Calculated properties

formula, space group, case, theory, computed band-gap energy [eV]
TiWAl(001), "Fmm2, #42", 14.0-Å-thick slab, PBEsol, 0.00
PbWS₄(001), "I4₁/a, #88", 3.9-Å-thick slab, PBEsol, 1.07